First-principles data

## a single Pb adatom on Rh(110)
transition-state theory on r2SCAN+rVV10 with PBEsol's prefactor results
remark: this method missed its lab check on barriers; the slab's magnetism may be an artefact
rate per path of hopping in the second easiest direction (25 °C): 3.7e-07 s⁻¹
rate per path of hopping in the second easiest direction (100 °C): 0.0020 s⁻¹
rate per path of hopping in the second easiest direction (250 °C): 36 s⁻¹
rate per path of hopping in the second easiest direction (400 °C): 8200 s⁻¹

## PtAl$_2$ (platinum dialuminide) (No. 225), vacancy-mediated Zr diffusion, Al-site species + V_Al pair, chemical-potential range cut off by elemental precipitation or spontaneous vacancies, stability against other compounds not imposed
PBEsol on r2SCAN geometries results
remark: the same calculation in r2SCAN missed its lab check; diffusion in real samples may be far faster
activation energy of diffusion with equilibrium vacancies (Pt-rich): 1.96 eV
activation energy of diffusion with equilibrium vacancies (Al-rich): 3.26 eV

## Si$_{0.75}$Ge$_{0.25}$(110)/SiO$_2$ interface with Si$_{0.75}$Ge$_{0.25}$ pseudomorphically strained to Si, Si dangling bond (backed by three Si, a centre of the Pb family) near the interface, 0.9 Å into the Si0.75Ge0.25 from interface 1, total charge 0, reaction: Si-H + H2O → Si-OH + H2
HSE06 results
remark: one path at one site in one model; not checked against measurements
forward barrier: 1.54 eV
reverse barrier: 1.85 eV
reaction energy (final less initial state): -0.31 eV

## Zn_4 cluster on α-cristobalite SiO$_2$(101) (2.4 OSiMe3/nm², 2.4 OH/nm²), lowest-energy structure found, unreacted with the surface
rev-vdW-DF2 results
remark: the same calculation in r2SCAN+rVV10 missed its lab check; an atom lies within the surface; may include a change of the surface itself; includes the cost of raising sunken adatoms to the surface
energy to detach one atom as an isolated adatom: 0.24 eV

## elementary step SiH$_2$Cl$_2$* → SiHCl$_2$* + H* on δ-phase Ni$_2$Si(100) in the b < a < c axis setting (Ni termination) with Si pre-adsorbed at 13.4 per nm², simulation cell of 1.05 nm² in the surface plane
rev-vdW-DF2 results
remark: this method missed its lab check on clean surfaces' barriers; the surface itself rearranges
activation barrier from the adsorbed reactant: 0.55 eV
reverse activation barrier from the separately adsorbed products: 1.89 eV
energy of the transition state relative to the gas-phase reactant: 0.12 eV

## Ge (germanium), substitutional C dopant complexed with a substitutional In dopant, at the measured lattice, charge -1, C3v symmetry, local vibrational mode: the 2nd highest of 2, mainly a stretch of In-C
r2SCAN results
harmonic wavenumber: 512 cm-1
harmonic wavenumber (64-site cell, one k-point): 513 cm-1
harmonic wavenumber (¹³C in place of ¹²C at the defect's C): 492 cm-1

## InAlP2 (P-4m2), interstitial H
r2SCAN with HSE06 band edges results
remark: a lower state may be missing
transition level above valence band (+1/-1): 1.25 eV
transition level below conduction band (+1/-1): 1.01 eV

## rhombohedral aluminum fluoride, Al-site Bi
r2SCAN with HSE06 band edges results
remark: spin-orbit coupling matters here, and is left out; a charge may not be stable; the host's gap may be too narrow
transition level above valence band (0/-1): 9.19 eV
transition level below conduction band (0/-1): 1.32 eV

## bare (0001)-oriented ruthenium surface, C atom (bonded to 3 H and C; one of 9 alike) of intact adsorbed Ta(NtBu)(NEt2)3, surface coverage 0.63 nm⁻²
r2SCAN on r2SCAN+rVV10 geometries results
remark: a charge-transfer final state, so the main line may lie higher
Bader charge of C (with the core hole, counting its charge): -1.09 e
adsorbate's gain of Bader electrons with the core hole (which overstates the charge transfer): 0.65

## [Au(HSO$_4$)(OH)(H$_2$O)$_2$]⁺(aq) + SO$_4$²⁻(aq) ⇌ [Au(SO$_4$)$_2$(H$_2$O)$_2$]⁻(aq) + H$_2$O, ligand, in any protonation state: sulfate
ωB97M-V/C-PCM//B3LYP-D4 with no outer waters results
remark: the same calculation in ωB97M-V/SMD missed its lab check
log10 of the binding constant at 25 °C: 26.2

## bare (111)-oriented platinum surface, Mo atom (in C5MoO5; bonded to 4 C and O, and to 2 Pt of the surface) of reacted Mo(CO)6 (split into C5MoO5 (on Pt) and CO (on Pt)), surface coverage 0.94 nm⁻²
RPBE ΔSCF on r2SCAN+rVV10 geometries results
remark: its lab check passed, but had no case like this; its calibration, in a metal, may not carry over; other products may be lower; less sure for a transition metal in a compound
core-level Mo 3d5/2 binding energy (from the Fermi level, calibrated to one measured line): 227.72 eV

## displacement of 4 H$_2$O from [Zn(H$_2$O)$_6$]²⁺(aq) by C$_6$H$_{18}$N$_4$(aq) to form [Zn(C$_6$H$_{18}$N$_4$)(H$_2$O)$_2$]²⁺(aq), ligand, in any protonation state: triethylenetetramine
ωB97M-V/C-PCM//B3LYP-D4 with no outer waters results
remark: the same calculation in ωB97M-V/SMD missed its lab check
log10 of the binding constant at 25 °C: 29.3

## cubic yttrium oxide (No. 206), Y-site Ca complexed with O-site N, charge +1, spin 1/2, on the Y site with 6 O at a mean 2.28 Å, about C1 symmetry, nucleus: O with 4 Y at 2.27 to 2.33 Å, 2.89 Å from the atom with the most spin
HSE06 results
isotropic ¹⁷O hyperfine coupling a: -4.27 MHz
axial ¹⁷O hyperfine coupling b (A∥ = a + 2b): -3.26 MHz
quadrupole coupling eQVzz/h of ¹⁷O: -0.92 MHz
field-gradient asymmetry η: 0.54
net spin on the atom (in its Voronoi cell): 0.018 electrons
net s spin on the atom (in its PAW sphere): 0.001 electrons

## Mo (Im-3m), Al-Cl pair (Al on Mo's site and Cl on Mo's site), 108-site supercell, 3.23 Å apart, on lattice sites 3.15 Å apart, sharing 2 host neighbours
r2SCAN results
shortest Cl-Mo distance: 2.49 Å
displacement of Cl off the lattice site: 0.46 Å

## Ni(EtCp)2 adsorbed on Al/Ni-terminated NiAl(110) precovered with 1.8 CH3CH(CH2)CH3 per nm², simulation cell of 1.64 nm² in the surface plane
optB88-vdW//rev-vdW-DF2 results
remark: the same calculation in rev-vdW-DF2 missed its lab check on clean surfaces; it binds differently on the clean surface
change in adsorption energy from the clean surface (positive if weaker): -0.32 eV

## AlN (aluminum nitride), N-site Sb, charge +3, spin 3/2, about C3v symmetry, nucleus: N with 4 Al at 1.87 to 1.93 Å, 2.93 Å from the atom with the most spin, mean of 3 alike
HSE06 results
remark: the ground state is unsure
net p spin on the atom (in its PAW sphere): 0.094 electrons

## bare Cu(111), reaction NMe2* → NMe* + CH3* (ligand's decomposition on a metal; following HNMe2 → NMe2* + H), 0.88 nm² cell
r2SCAN+rVV10 results
zero-point correction to the activation barrier: -0.08 eV
zero-point correction to the reaction energy: -0.12 eV

## ferroelectric o-phase (Pca21) Hf$_{0.5}$Zr$_{0.5}$O$_2$ (001) layer between two grounded W (110) contacts, 8 cation planes thick, ordered alloy, bcc W strained to fit the film, single domain, polarization counted from cubic fluorite, with Ga in place of all the outermost cations and 1/2 O removed for each outermost cation at its top interface, polarized toward the top interface
r2SCAN+rVV10 results
remark: the same calculation in HSE06 missed its lab check; an interface reacted
electron barrier (interface that the polarization points away from): 1.55 eV
electron barrier (interface that the polarization points toward): 1.87 eV
hole barrier (interface that the polarization points away from): 3.05 eV
hole barrier (interface that the polarization points toward): 2.73 eV

## single V adatom on uncoated GaN(10-10)
transition-state theory on rev-vdW-DF2 with r2SCAN+rVV10's prefactor results
remark: the same calculation in r2SCAN+rVV10 missed its lab check on barriers; the adatom is metastable, as it's lower once it enters or rearranges the surface; assumes that the spin changes freely along the path; functionals disagree on its spin
rate per path of hopping in the second easiest direction (25 °C): 1.9e-29 s⁻¹
rate per path of hopping in the second easiest direction (100 °C): 5.3e-21 s⁻¹
rate per path of hopping in the second easiest direction (250 °C): 2.2e-11 s⁻¹
rate per path of hopping in the second easiest direction (400 °C): 4.8e-06 s⁻¹

## fluorinated anatase TiO$_2$(101) surface bearing 10.3 F per nm², reaction TiH* + F* + H2(g) → TiH2* + HF(g) at a top Ti atom (originally bonded to 4 O and 2 F), lateral cell area of 1.16 nm²
r2SCAN+rVV10 results
remark: not checked against measurements; a state may be metastable
reaction energy of the ligand's uptake: 1.71 eV

## amorphous ternary oxide containing indium and gallium in a mole ratio of 2 to 1, In atom (bonded to 6 O; 3.66 Å from the defect) at interstitial H (charge +1; as a hydroxyl; nearest metals In at 2.4 Å, In at 2.4 Å, In at 2.7 Å, Ga at 2.7 Å and Ga at 2.9 Å)
r2SCAN results
remark: not checked against measurements; a learned potential made the glass; without the cell's charged background, about 0.2 eV higher per unit of positive charge; with the core hole its sign may differ
initial-state In 1s binding-energy shift (relative to its element's mean in the defect-free film): 0.10 eV
initial-state In 1s binding-energy shift (relative to the same atom without the defect): -0.01 eV

## reaction HfH(cyclo[CCHCHCHCH])CpCl* → HfH(cyclo[CCHCHCHCH])Cl* + (Cp)* on Hf/N-terminated HfN(100)
RPBE//rev-vdW-DF2 results
remark: this method puts whole depositions too far uphill
reaction energy (each species adsorbed separately): -0.16 eV

## surface step SiH$_3$SiH$_2$(ads) → SiH$_3$(ads) + SiH$_2$(ads) on RuSi(110) (CsCl type, Ru/Si termination) with 8.2 preadsorbed Si per nm², simulation cell of 0.97 nm² in the surface plane
optB88-vdW//rev-vdW-DF2 results
remark: the same calculation in rev-vdW-DF2 missed its lab check on clean surfaces' barriers; the clean surface's value is doubtful
energy of the transition state less that on the clean surface, both relative to the gas: 0.81 eV

## rutile germanium dioxide (No. 136), Ge-site Ni, overall spin moment 0 μB when the defect charge is 0, 1 μB when it is -1
HSE06 results
remark: such values missed their lab check
emission width at 0 K (electron capture at charge 0): 0.64 eV

## interstitial B near the interface of HfO2/SiO2 on Si(001) (model 2), 0.0 Å into the amorphous SiO2 from interface 3, the second interface of SiO2 with HfO2, bonded to 2 O at charge +3, bonded to 2 Hf + 1 O at charge -1, Fermi level at the VBM of Si, against α-rhombohedral B
HSE06 results
remark: one site in one model; a lower electronic state wasn't relaxed; a little of the charge lies in the stack's own bands; has a partly filled orbital; not checked against measurements
formation energy (charge -1): 4.94 eV

## gas-phase dissociative electron attachment e⁻ + PdCpH → PdH + Cp⁻
B2GP-PLYP-D3(BJ)//ωB97X-D3(BJ) results
remark: not checked against measurements
thermochemical threshold energy at 0 K: 0.46 eV

## S-decorated O vacancy near the interface of amorphous HfO$_2$ on amorphous InGa$_3$Zn$_2$O$_8$, a-HfO$_2$ side of interface 1, d = 0.2 Å
HSE06 results
remark: one site in one model; includes a wider rearrangement of the stack; a lower structure may be missing; the passivant doesn't stay bonded at the defect; an unsure charge correction; not checked against measurements
passivation reaction energy (negative if exothermic) exchanging atoms with orthorhombic S8 (Fermi level at mid-gap of amorphous InGa3Zn2O8): -4.16 eV
passivation reaction energy (negative if exothermic) from H2S, releasing H2 (Fermi level at mid-gap of amorphous InGa3Zn2O8): -3.74 eV

## AlN in the flat-layer P6_3/mmc-type hexagonal structure (planarity imposed), with Sr on 12.5% and Ti on 12.5% of cation sites, no applied stress, one SQS realization with cell contents Al$_{36}$Sr$_6$Ti$_6$N$_{48}$
LDA results
remark: not checked against measurements
energy relative to the wurtzite phase: 167.6 meV per formula unit

## protonolysis reaction Hf(NH$_2$)$_3$Cl(g) + NH$_3$(g) → Hf(NH$_2$)$_4$(g) + HCl(g)
collision-limit rate theory on r2SCAN-D4//ωB97X-D3(BJ) results
remark: the same calculation in ωB97M-V missed its lab check on rates; no saddle was found, and the real rate may be far lower
log10 of an upper bound on the rate constant in cm³ molecule⁻¹ s⁻¹ (100 °C, high-pressure limit): -25.1
log10 of an upper bound on the rate constant in cm³ molecule⁻¹ s⁻¹ (200 °C, high-pressure limit): -21.7
log10 of an upper bound on the rate constant in cm³ molecule⁻¹ s⁻¹ (300 °C, high-pressure limit): -19.4
log10 of an upper bound on the rate constant in cm³ molecule⁻¹ s⁻¹ (400 °C, high-pressure limit): -17.8

## Ru substituting for Ni at the coincidence interface of NiAl(110) with two sheets of graphene, lowest-energy site, 1.04 nm² per solute atom, 9:20 surface-cell supercell match, 30° in-plane twist, strain of 0.8% and -1.2% applied to graphene
r2SCAN+rVV10 results
remark: an idealized interface, with no sites tried inside the graphene
shortest Ru-Al distance from the solute: 2.50 Å
shortest Ru-Ni distance from the solute: 2.82 Å
Bader charge of the Ru solute: -2.92 e
Voronoi volume of the Ru solute: 12.2 Å³

## the aqueous conversion of [VO2(C2H5NO2)2(H2O)]⁺ (trigonal bipyramidal, singlet, ligand bound by 2 carboxyl O, protonated at amine N ×2) to [VO2(C2H5NO2)2]⁺ (tetrahedral, singlet, ligand bound by 2 carboxyl O, protonated at amine N ×2), balanced by liquid water; ligand, in any protonation state: glycinate
PBE0-D3(BJ)/SMD//B3LYP-D4 with no outer waters results
remark: not checked against measurements
standard Gibbs energy change at 25 °C: -9.3 kJ/mol

## amorphous Ga-Zn oxide (Ga:Zn = 5:1), Ga atom (neighbours O at 1.83, 1.83 and 1.88 Å; H at 1.62 and 2.17 Å; nearest metal Ga at 3.05 Å; 1.62 Å from the defect) at an O vacancy holding two H (charge 0; as two H on metals; the missing O was bonded to 3 Ga; nearest metals Ga at 1.7 Å, Ga at 1.9 Å, Ga at 2.3 Å, Ga at 3.3 Å and Ga at 3.4 Å)
HSE06 on r2SCAN geometries results
remark: such values missed their lab check; a learned potential made the glass
quadrupole coupling C_Q of ⁷¹Ga: 19.1 MHz
field-gradient asymmetry η: 0.51